{"formula": "clean TiN(100)", "case": "bis(ethylcyclopentadienyl)ruthenium adsorbed on a full inhibitor layer of 1-octanethiol (bound by OctSH → C8H17S* + ½ H2; 5.6 per nm²), less one molecule per cell,, 1.78 nm² periodic slab model", "xc": "r2SCAN+rVV10", "remark": "not checked against measurements; the reference layer relaxed to a lower form", "adsorption energy of the intact molecule, negative when bound [eV]": -0.57}
{"formula": "methylated amorphous SiO2 (a model of SiOCH), with 2.8 Si-CH3 and 1.4 OH per nm², carrying the product of O-H* + CoCp(CO)2 → O-Co(CO)2* + CpH", "case": "H2 adsorbed, 1.45 nm² cell", "xc": "optB88-vdW//r2SCAN+rVV10", "remark": "not checked against measurements; a structure isn't fully relaxed; one patch of a glass that a learned potential made; the slab may have a lower form", "adsorption energy of the intact molecule, negative when bound [eV]": -0.12}
{"formula": "amorphous HfO2 surface bearing 6.7 OH groups per nm²", "case": "H2O adsorbed on a full inhibitor layer of iodoethane (bound by EtI → C2H5* + I*; 1.7 per nm²), 1.19 nm² periodic slab model", "xc": "rev-vdW-DF2//r2SCAN+rVV10", "remark": "r2SCAN+rVV10 missed its lab check on layers' densities and losses; one patch of a glass that a learned potential made", "adsorption energy of the intact molecule, negative when bound [eV]": -0.67}
{"formula": "clean tungsten (110) surface", "case": "bis(cyclopentadienyl)dimethylhafnium adsorbed on a full inhibitor layer of aniline (bound by aniline → C6H6N* + ½ H2; 2.7 per nm²), less one molecule per cell,, 1.48 nm² periodic slab model", "xc": "optB88-vdW//r2SCAN+rVV10", "remark": "not checked against measurements", "adsorption energy of the intact molecule, negative when bound [eV]": -1.15}